Computed values

Compound & Case & Functional & Remark & Result \\
\hline
bare Cu(111) surface & reaction [C6H13S]* + Ru(EtCp)2 → EtCp* + [C6H13S]Ru(EtCp) (Ru(EtCp)2 = bis(ethylcyclopentadienyl)ruthenium) at a full inhibitor layer of hexanethiol (bound by HexSH → C6H13S* + ½ H2; 6.1 per nm²), less one molecule per cell,, 1.48 nm² cell & r²SCAN+rVV10 & not checked against measurements; a lower path may exist; an inhibitor lifts off the surface, over an unknown barrier; from a constrained structure, not a true saddle & TS energy relative to separated reactants 5.47 eV; barrier height measured from the adsorbed state 6.14 eV \\
Si(100)-(2×1):H with one H per dimer atom & reaction MoOF4 → MoOF4* (in which the surface's Si-H bond parts), 1.18 nm² cell & r²SCAN+rVV10 & not checked against measurements; other bonds change too; the path was followed in a higher electronic state & reaction energy before product desorption, relative to the separated reactants -1.05 eV \\
amorphous Si3N4 with 4.3 NH2 and 4.3 NH per nm² & reaction N-[C6H12BO2]* + MoCl5 → N-MoCl4* + [C6H12BO2]Cl at a full inhibitor layer of pinacolborane (bound by HBpin + H* → BC6H12O2* + H2; 1.7 per nm²), 1.16 nm² cell, gas at 10 Pa & transition-state theory on r²SCAN+rVV10 & not checked against measurements; its edge-sharing tetrahedra may be unusually reactive; one patch of a glass that a learned potential made; the slab has a lower form; with estimated vibrations & base-10 logarithm of the Arrhenius A factor for reaction from the adsorbed precursor state in s⁻¹ at 400 °C 11.6; log10 of the forward rate constant from the adsorbed state (s⁻¹) at 400 °C -4.0 \\
hydroxylated monoclinic HfO$_{2}$(-111), with 2.3 terminal OH and 2.3 bridging OH per nm², after replacing 0.8 OH per nm² by F & 1.31 nm² cell & r²SCAN+rVV10 & - & average Bader charge on added F atoms coordinated to 1 Hf -0.74 e; d(F-Hf), mean for added F bonded to 1 Hf 1.948 Å \\